HSE predicts that Ge3Si6C in R3m has a density of states within about 0.2 eV of the Fermi energy of 0.026 states/eV per atom.
PET-OMat-S (machine-learned potential) gives rhombohedral Sr₂Ir₃Cu in R3̄m an isotropic shear modulus μ (Hill approximation) of 53.56 GPa, a Hill-averaged Young's modulus of 139.7 GPa, a single-crystal elastic constant C11 of 217.2 GPa, a single-crystal elastic constant C12 of 106.9 GPa, a single-crystal elastic constant C13 of 61.23 GPa and a single-crystal elastic constant C33 of 187.1 GPa.
GGA-PBEsol gives Al2O3 in Pnnm an isotropic shear modulus μ (Hill approximation) of 38.43 GPa, a Hill-averaged Young's modulus of 96.15 GPa, a Poisson's ratio (Hill) of 0.251, an isotropic aggregate V_P of 6.811 km s⁻¹ and a transverse elastic wave velocity in the polycrystal of 3.927 km s⁻¹. When Al2O3 (R-3c) is measured, the Young's modulus is 379 GPa (FP alumina fibre) and the longitudinal speed of sound is 10700 m/s (ceramic, 293 K, 99.8% Al2O3, 0.2% MgO, 96% dense). When Al2O3 (phase not stated) is measured, the transverse speed of sound is 6.16 km/s. When Al2O3 (α, R-3c) is measured, the shear modulus is 152 GPa (99.5% purity commercial ceramic) and the Poisson's ratio is 0.27 (ceramic, ~99% pure).
PBEsol+SOC predicts that MnCo2Zn4 in R-3m has a net magnetization of 0.6 μB per atom.
OFR2 predicts that CrB-type YSi in Cmcm (+0.8% uniaxial strain along [100]) has a density of states within about 0.2 eV of the Fermi energy of 0.502 states/eV per atom, an average v_F of 4.526 10⁵ m/s, a strain energy E_s of 0.498 meV/atom and an axial stress under uniaxial loading (tensile positive) of 1.130 GPa.
optB88-vdW predicts that TaRh2Ru in P4/mmm has a V/N of 15 Å³/atom.
GGA-PBEsol predicts that tetragonal Hf₃SnO₈ in I4̄2m (+1.2% biaxial strain in the (001) plane) (remark: without LO-TO splitting) has a maximum zone-center phonon frequency (no LO-TO splitting) of 682 cm^-1.
r²SCAN gives hexagonal Fe₆SiGe₂ in P6̄2m an enthalpy of formation of -0.1 eV/atom.
r²SCAN predicts that MgHfZrZn in P4mm has a V/N of 20 Å³/atom.
AM05 predicts that orthorhombic MgIn₂ in Cmmm has a calculated bandgap of 0.0 eV.
r2SCAN+rVV10 gives Zr2CoIr3In2 in C222 (+3% biaxial strain in the (010) plane) a V/N of 17 Å³/atom.
MACE-MPA-0 (machine-learned potential) gives MgSc2Hf in P4/mmm an isotropic shear modulus μ (Hill approximation) of 34.94 GPa, a Hill-averaged Young's modulus of 86.65 GPa, a single-crystal elastic constant C11 of 130.3 GPa, a single-crystal elastic constant C12 of 10.16 GPa, a single-crystal elastic constant C13 of 44.82 GPa and a single-crystal elastic constant C33 of 58.08 GPa.
GGA-PBEsol predicts that orthorhombic SrLaAuSTe₂ in Cmcm (+1.6% biaxial strain in the (001) plane) has a V/N of 29 Å³/atom.
GGA-PBEsol predicts that orthorhombic CaGe₂Te₃ in Immm (remark: doubtful) has an effective mass of electrons of 0.11 m0.
r²SCAN predicts that herzenbergite (SnS) (-3.6% biaxial strain in the (010) plane, other dimensions held) has a mean NN distance of 2.627 Å, a shortest bond length from S to its first coordination sphere of 2.627 Å and a longest center-to-vertex distance in the S coordination polyhedron of 2.637 Å.
MACE-MPA-0 (machine-learned potential) predicts that hexagonal NbRuCu in P6₃/mmc has an isotropic shear modulus μ (Hill approximation) of 60.32 GPa, a Hill-averaged Young's modulus of 166.6 GPa, a single-crystal elastic constant C11 of 340.9 GPa, a single-crystal elastic constant C12 of 215.5 GPa, a single-crystal elastic constant C13 of 131.7 GPa and a single-crystal elastic constant C33 of 455.3 GPa.
r²SCAN predicts that orthorhombic GaAlB₂P₄ in Amm2 (on the lattice of GaAlB2As4) has a mean NN distance of 2.217 Å and a mean distance between the phosphorus site and the 4 closest atoms of 2.278 Å.
r²SCAN gives cubic MgRuIrGe in F4̄3m a density ρ of 11.68 g/cm^3, a mean NN distance of 2.622 Å, a length of lattice vector a of 6.055 Å and a mean distance between the germanium site and the 8 closest atoms of 2.622 Å.
r²SCAN predicts that CuGeSbTe in R3m has a length of lattice vector a of 4.254 Å, a lattice parameter c of 20.82 Å, a density ρ of 5.887 g/cm^3, a mean NN distance of 2.560 Å, a shortest bond length from Cu to its first coordination sphere of 2.536 Å and a longest center-to-vertex distance in the Cu coordination polyhedron of 2.553 Å.
HSE predicts that rhombohedral CuGePTe in R3m has a density of states within about 0.2 eV of the Fermi energy of 0.209 states/eV per atom and an average v_F of 4.427 10⁵ m/s.
r²SCAN predicts that hcp Ir in P6₃/mmc (remark: without LO-TO splitting) has a maximum zone-center phonon frequency (no LO-TO splitting) of 199 cm^-1.
MACE-MPA-0+D3(BJ) (machine-learned potential) predicts that triclinic Sb₄O₇ in P1̄ has a V/N of 15 Å³/atom.
TM predicts that Au5Cu in P-62m has a density of states within about 0.2 eV of the Fermi energy of 0.304 states/eV per atom.
AM05 predicts that hexagonal SrRuZn in P6̄m2 has a density of states within about 0.2 eV of the Fermi energy of 0.812 states/eV per atom and an average v_F of 3.356 10⁵ m/s.